DFT results

## self-trapped holes (a peroxide at charge +2) in amorphous Ga-Zn oxide (Ga:Zn = 5:1)
DFT (r2SCAN) results
remark: a learned potential made the glass; not checked against measurements, and a related check on crystals missed
standard deviation over sites at the top of the valence band of the transition level (+2/0): 0.10 eV
standard deviation over sites at the top of the valence band of the transition level above valence band (+2/0): 0.11 eV